Calculated properties

Sn$_{2}$Pd$_{6}$Te (P$\bar{6}$2m, #189) / r²SCAN / interband ε$_{2}$ at 3 eV: 8.8 / interband ε$_{2}$ at 5 eV: 6.3
AlPt$_{6}$Y (P4/mmm, #123) / r²SCAN / interband ε$_{2}$ at 0.5 eV: 23 / interband ε$_{2}$ at 0.75 eV: 31 / interband ε$_{2}$ at 1 eV: 34 / interband ε$_{2}$ at 1.25 eV: 35 / interband ε$_{2}$ at 1.5 eV: 29 / interband ε$_{2}$ at 2 eV: 26